compound; symmetry; system; theory; remark; ω_max(Γ) [1/cm]
ZrCu2Sb; P63/mmc; -; PET-OMat-S (machine-learned potential); without LO-TO splitting; 200
Pb1 S3 Se2 Zn4; Imm2; -; PET-MAD-S 1.6 (machine-learned potential); without LO-TO splitting; 307
B1 In1 Nb1 Ta1; P-3m1; -; MACE-MPA-0 (machine-learned potential); without LO-TO splitting; 513
BaAl4; I4/mmm; -0.75% biaxial strain in the (001) plane; PET-OMAD-S (machine-learned potential); without LO-TO splitting; 324